Computed values

[r²SCAN] amorphous In-Sn-O (In:Sn = 5:1) (remark: a learned potential made the glass; not checked against measurements): population of 5-fold Sn sites as a share of all Sn = 25 %, population of 6-fold Sn sites as a share of all Sn = 73 %, population of 7-fold Sn sites as a share of all Sn = 2 %